Q: What does r²SCAN give for an O atom (bonded to 1 In, 1 Ga and 1 Zn; 2.76 Å from the defect) at an O vacancy holding two H (charge 0; as two H on metals; the missing O was bonded to 1 In, 1 Ga and 2 Zn; nearest metals Ga at 1.9 Å, Zn at 2.2 Å, In at 2.4 Å, Zn at 2.5 Å and Ga at 3.5 Å) in melt-quenched amorphous InGaZnO4 (quench rate 3 K/ps) (remark: not checked against measurements; a learned potential made the glass; with the core hole its sign may differ)?
A: The initial-state O 1s binding-energy shift (relative to its element's mean in the defect-free film) is -0.41 eV and the initial-state O 1s binding-energy shift (relative to the same atom without the defect) is -0.12 eV.